Q: What does DFT (PBEsol) give for the W-Co-Cu compound WCo2Cu (I4/mmm) (under 5 GPa)?
A: The volume is 11.4 Å³ per atom.

Task: estimate the r²SCAN+D3(BJ) result for C6H4ClNO (P21) ((100) plane strained biaxially by -2%).
Answer: volume 11.2 Å³ per atom